Calculated properties

B2 HfCo [No. 221] by r2SCAN → average on-site force constant of Hf 178 N/m, average on-site force constant of Co 110 N/m
Ruddlesden-Popper Ca4Ti3O10 by r2SCAN → average on-site force constant of Ca 124 N/m, average on-site force constant of Ti 331 N/m, average on-site force constant of O 182 N/m